Calculations on the (101) surface of Ag2GaAlS4 in I-4 (ending in S over Ga, from the bulk band edges) with HSE06 yield an E_vac − E_VBM of 6.79 eV.
Calculations on the (0001) Mn4B2S6O25 surface in #147 (terminated by Mn over 3 O, from the bulk band edges) with HSE06 yield an E_vac − E_VBM of 6.83 eV.
With HSE06, we obtain for the (001) surface of Mg4Te3Se in P-4m2 (ending in half a plane of Mg over Te, Mg, Te, Mg and Te, from the bulk band edges) an E_vac − E_VBM of 7.49 eV.
Calculations on the (001) facet of Y2O2(SO4) in #15 (terminated by Y over O, from the bulk band edges) with r2SCAN yield an E_vac − E_VBM of 5.74 eV.
With r²SCAN+U, we obtain for the (101) surface of Mn2CrSbO6 in P21/c (ending in O over O, O and Mn2CrSb, from the bulk band edges) an E_vac − E_VBM of 6.04 eV.
With r²SCAN+rVV10, we obtain for the (100) Ba2YInSe5 surface in #36 (terminated by half a plane of Ba2YInSe5 over Ba2YInSe5, from the bulk band edges) an E_vac − E_VBM of 5.03 eV.
With r2SCAN, we obtain for the (001) surface of AgOF in P-1 (ending in half a plane of O over half a plane of O and Ag, from the bulk band edges) an E_vac − E_VBM of 5.48 eV.
With r2SCAN, we obtain for the (210) NaCl-type SrO surface (terminated by SrO over SrO, from the bulk band edges) an E_vac − E_VBM of 3.98 eV.
Calculations on the (001) MgCdGe2P4 surface in #82 (terminated by half a plane of P over MgGe, from the bulk band edges) with HSE06 yield an E_vac − E_VBM of 5.86 eV.
Calculations on the (010) Sr2InAlS5 surface in #36 (terminated by half a plane of S over S, from the bulk band edges) with r2SCAN yield an E_vac − E_VBM of 6.75 eV.
With r2SCAN, we obtain for the (01-11) Ba3HfSn2O9 surface in #164 (terminated by Ba3O3 over HfSn2O6, from the bulk band edges) an E_vac − E_VBM of 4.04 eV.
With r2SCAN, we obtain for the (310) surface of Li3PO4 in Pnma (ending in 2 Li (out of Li6P2O4) over O, O, Li4P2O4 (out of Li6P2O4) and O, from the bulk band edges) an E_vac − E_VBM of 6.37 eV.
With HSE06, we obtain for the (101) surface of GeS2 in I-42d (ending in half a plane of S over S and Ge, from the bulk band edges) an E_vac − E_VBM of 7.08 eV.
With HSE06, we obtain for the (100) CuCd2(PO4)2 surface in #2 (terminated by half a plane of Cu over O, from the bulk band edges) an E_vac − E_VBM of 7.80 eV.
With HSE06, we obtain for the (021) AsTeS3 surface in #14 (terminated by S over S and As2S, from the bulk band edges) an E_vac − E_VBM of 5.36 eV.
Calculations on the (110) surface of Sr2ZnGe2O7 in P-421m (ending in Sr over 2 O, from the bulk band edges) with r2SCAN yield an E_vac − E_VBM of 5.65 eV.